- amorphous oxide of Ga and Zn in the atomic ratio 5:1, Ga atom (bonded to 4 O at 1.82 to 1.92 Å), defect-free, melt-quenched sample 5: r2SCAN (remark: such values missed their lab check; a learned potential made the glass) C_Q(⁷¹Ga) 19.1 MHz, electric field gradient asymmetry parameter 0.59
- non-crystalline Ga2O3, Ga atom (bonded to 5 O; to 6 O without the defect; 3.62 Å from the defect) at an O vacancy (charge +2; the missing O was bonded to 3 Ga; nearest metals Ga at 1.7 Å, Ga at 2.0 Å, Ga at 2.8 Å, Ga at 3.3 Å and Ga at 3.3 Å): r2SCAN (remark: such values missed their lab check; a learned potential made the glass; includes a lasting rearrangement of the glass) C_Q(⁷¹Ga) -33.6 MHz, electric field gradient asymmetry parameter 0.14
- amorphous oxide of In and Ga in the atomic ratio 1:5, Ga atom (bonded to 5 O at 1.84 to 2.05 Å), defect-free, melt-quenched sample 3: r2SCAN (remark: such values missed their lab check; a learned potential made the glass) C_Q(⁷¹Ga) -19.4 MHz, electric field gradient asymmetry parameter 0.88
- a-InGaZnO (In:Ga:Zn = 1:4:1), Ga atom (bonded to 5 O at 1.87 to 2.13 Å), defect-free, melt-quenched sample 5: r2SCAN (remark: such values missed their lab check; a learned potential made the glass) C_Q(⁷¹Ga) -13.1 MHz, electric field gradient asymmetry parameter 0.76
- amorphous oxide of Ga and Zn in the atomic ratio 2:1, Ga atom (bonded to 4 O; 3.62 Å from the defect) at an O vacancy holding one H (charge +1; as H on metal; the missing O was bonded to 3 Ga; nearest metals Ga at 1.7 Å, Ga at 2.1 Å, Ga at 3.0 Å, Ga at 3.0 Å and Zn at 3.1 Å): r2SCAN (remark: such values missed their lab check; a learned potential made the glass) C_Q(⁷¹Ga) -10.1 MHz, electric field gradient asymmetry parameter 0.69
- amorphous oxide of In and Ga in the atomic ratio 1:2, Ga atom (bonded to 4 O; 3.97 Å from the defect) at interstitial H (charge -1; as a hydroxyl; nearest metals Ga at 2.3 Å, Ga at 2.5 Å, In at 2.5 Å, Ga at 2.9 Å and In at 3.0 Å): HSE06 on r²SCAN geometries (remark: such values missed their lab check; a learned potential made the glass; metals trap two of the electrons, and in HSE06 such forms are almost never as stable as charge +1; includes a lasting rearrangement of the glass) C_Q(⁷¹Ga) 15.1 MHz
- a-InGaZnO (In:Ga:Zn = 2:3:1), Ga atom (bonded to 5 O and 1 H; to 6 O without the defect; 2.16 Å from the defect) at an O vacancy holding one H (charge +1; as H on metal; the missing O was bonded to 2 In and 2 Ga; nearest metals Ga at 1.9 Å, Ga at 2.2 Å, In at 2.4 Å, In at 2.4 Å and Zn at 3.5 Å): LAK on r²SCAN geometries (remark: such values missed their lab check; a learned potential made the glass) C_Q(⁷¹Ga) 16.9 MHz